DFT results

According to DFT-r2SCAN, Bi5Ru2O12 in C2/m, no. 12 (remark: with spin-orbit coupling) has an energy relative to competing phases of 34 meV/atom.